Computed values

formula; space group; case; method; remark; initial-state As 3d core-level shift (CLS) in binding energy vs. pristine bulk, mean over 4 atoms 2.5 Å from the defect centre [eV]
zinc-blende gallium arsenide; F-43m, #216; gallium-site titanium (Ti_Ga), q = +1; r²SCAN; "such values missed their lab check; one k-point can split like atoms by about 0.3 eV"; 0.14